DFT results

compound  symmetry  functional  O 2p PDOS per atom integrated over occupied states  centroid of the occupied O 2p PDOS (E_VBM = 0) [eV]
orthorhombic BaB₂S₃O₁₃  Pnma, No. 62  r2SCAN meta-GGA  4.9  -3.04